[rev-vdW-DF2] Ru_Ni in δ-Ni2Si(100) (Ni-terminated, 3.8 Å below the surface), c > a > b cell setting: vertical position of Ru above the clean surface's outermost atoms = -3.62 Å, displacement Δr of Ru from its nominal lattice site = 0.16 Å, minimum Ru–Si interatomic distance = 2.33 Å, minimum Ru–Ni interatomic distance = 2.64 Å, net charge on ruthenium (Bader partitioning) = -0.84 e, maximum relaxation distance of any host atom = 0.21 Å
[rev-vdW-DF2] Ru in place of one Ti atom 3.8 Å below the Si/Ti-terminated Ti5Si3(0001) surface: vertical position of Ru above the clean surface's outermost atoms = -3.87 Å, displacement Δr of Ru from its nominal lattice site = 0.02 Å, minimum Ru–Ti interatomic distance = 2.53 Å, minimum Ru–Si interatomic distance = 2.54 Å, net charge on ruthenium (Bader partitioning) = -0.92 e, maximum relaxation distance of any host atom = 0.11 Å